Calculated properties

thermal ALD of HfSi on Si-terminated HfSi(210) (axes b < c < a) from HfCpCl3, then Si3H8, doses: 10 Pa for 2 s then 100 Pa for 10 s, with 5 s purges
functional: a mean-field microkinetic model on RPBE//rev-vdW-DF2 (worse than guessing on published processes)
remark: this model missed its lab check; the model has no sink for the precursor's carbon, so any that stays limits growth; no growth of HfSi, with solid C favoured; that may be false, as this functional puts deposition too far uphill
net Hf growth per cycle (300 °C): 0.00 atoms/nm²
net Si growth per cycle (300 °C): 0.00 atoms/nm²
net Hf growth per cycle (400 °C): 0.00 atoms/nm²
net Si growth per cycle (400 °C): 0.00 atoms/nm²